Calculated properties

| Formula | Case | Functional | Expectation value of S² (0.5 Å apart) | Expectation value of S² (0.6 Å apart) | Expectation value of S² (0.7 Å apart) | Expectation value of S² (0.8 Å apart) | Expectation value of S² (0.9 Å apart) | Expectation value of S² (1 Å apart) |
|---|---|---|---|---|---|---|---|---|
| isolated neutral Cl–Ti atom pair | lowest electronic state found, unrestricted calculation | scalar-relativistic r²SCAN | 3.76 | 3.76 | 1.12 | 8.75 | 8.75 | 8.75 |